DFT results

α-cristobalite SiO2(101) surface with 4.9 single silanol groups per nm², band of the antisymmetric deformation of CH3 bonded to Si (6 modes per cell) at the reacting site before the step O-SiMe3* + MoO2Cl2 → O-MoO2Cl* + SiMe3Cl (earlier: SiMe3(NMe2) binds at O-H and loses NMe2 as HNMe2), 1.6 nm² cell / r2SCAN+rVV10 (remark: not checked against measurements) / per-cell infrared absorption intensity for light polarized normal to the surface 9.4 km/mol
β-Si3N4(0001) with OH and NH coverages of 6.0 and 6.0 nm⁻², band of the Si-O stretch of OH bonded to Si (mixed with the antisymmetric Si-N stretch of NH bonded to two Si; one mode per cell) at the reacting site after the step O-H* + HfCl4 → O-HfCl3* + HCl, 1.5 nm² cell / r2SCAN+rVV10 (remark: not checked against measurements; the product may have lower forms) / per-cell infrared absorption intensity for light polarized normal to the surface 25 km/mol
Si(100)-(2×1), with one H on each dimer atom, band of the Si-H stretch of SiH bonded to three Si (the lower in wavenumber of 2 such; one mode per cell) at the reacting site after the step Si-H* + Mo(NtBu)2(NMe2)2 → Si-Mo(NtBu)2(NMe2)* + HNMe2, 1.2 nm² cell / r2SCAN+rVV10 (remark: not checked against measurements; the product may have lower forms) / per-cell infrared absorption intensity for light polarized normal to the surface 15 km/mol